Simulation summary

formula & symmetry & system & functional & surface energy [J/m^2] \\
\hline
(110)-oriented Na2AsTe2 surface & P212121 & - & r²SCAN+rVV10 & 0.35 \\
(201)-oriented Ca3CdO4 surface & Cmmm & - & r²SCAN & 0.77 \\
(110)-oriented GaTaBr8 surface & Cmcm & - & r²SCAN & 0.03 \\
(001)-oriented SrRuO4 surface & I41/a & - & r²SCAN & 0.44 \\
(312)-oriented Zr4FePt surface & I422 & - & r²SCAN & 1.85 \\
Sn3Te2Se & P-3m1 & (21-32) surface & r²SCAN+rVV10 & 0.35 \\
(110)-oriented Mn2Co3Al surface & Cmmm & - & r²SCAN & 2.49 \\
(100)-oriented Fe8Ir surface & I4/mmm & - & r²SCAN & 2.46 \\
(10-17)-oriented In3S surface & R-3m & - & r²SCAN+rVV10 & 0.50 \\
(110)-oriented Ti3Sn7O20 surface & Cmmm & - & r²SCAN+rVV10 & 1.50 \\
(40-1)-oriented Pd8Ge2Si surface & C2/m & - & r²SCAN & 1.39 \\
(110)-oriented chalcopyrite silver aluminum sulfide surface & - & - & r²SCAN & 0.57 \\
(101)-oriented AgCuZnSnTe4 surface & I-4 & - & r²SCAN+rVV10 & 0.49 \\
(01-15)-oriented Ag2TcCl6 surface & R-3 & - & r²SCAN+rVV10 & 0.28 \\
(01-11)-oriented TaVC surface & P3m1 & - & r²SCAN+rVV10 & 2.89 \\
(30-31)-oriented V3C surface & P6322 & - & r²SCAN & 3.01 \\